DFT results

[r2SCAN meta-GGA] Cu1 Ru3 Ti4 in C2/m: ΔEf = -0.63 eV atom⁻¹
[HSE06 hybrid DFT] F6 Ni1 Sr2 in Cmce: net magnetic moment μ = 0.22 μ_B/atom
[GGA-PBEsol] Sr4Ga2C in I41/amd: ΔEf = 0.08 eV atom⁻¹
[PET-OMat-S+D3(BJ) (machine-learned potential)] N2 O6 Zn1 in Pa-3, -2.4% axial strain along [110] at fixed cross-section: strain energy per atom = 1.444 meV per atom, σ_uniaxial (tensile > 0) = -1.657 GPa
[r2SCAN+D3(BJ)] As1 Cd1 I1 in P21/m, at the lattice parameters of CdSbI: bulk modulus K = 4 GPa
[r2SCAN meta-GGA] Ca1 N1 Pb2 Sb1 in P4/mmm: average DOS within approximately ±0.2 eV of the Fermi level = 0.344 states/eV per atom
[SevenNet-0+D3(BJ) (machine-learned potential)] Al1 Na1 S2 in P-3m1: bulk modulus K = 65 GPa
[HSE06 hybrid DFT] Ta4Si3P in R-3m: volume = 16.6 Å^3/atom
[MACE-MPA-0 (machine-learned potential)] Pd1 Si1 W1 in Pnma, at the lattice parameters of TiPdSi: Hill shear modulus = 39.30 GPa, VRH Young's modulus = 106.6 GPa, Poisson's ratio νH in the Hill approximation = 0.356, speed of sound (longitudinal, polycrystalline) = 3.854 km s⁻¹, shear sound speed (polycrystalline) = 1.822 km s⁻¹, ΘD (elastic) = 248.1 K
[RPA@r2SCAN] Be4 Cs1 P3 in P4/mmm: ΔEf = -0.51 eV atom⁻¹
[optB86b-vdW] Au2 Ga2 In1 in P63/mmc, +1% axial strain in the [0001] direction: volume = 20.5 Å^3/atom
[r2SCAN meta-GGA] Ge4 Zr3 in Cmcm, +2% isotropic strain within the (100) plane: average DOS within approximately ±0.4 eV of the Fermi level = 0.401 states/eV per atom, strain energy per atom = 8.947 meV per atom, mean in-plane stress (negative in compression) = 3.781 GPa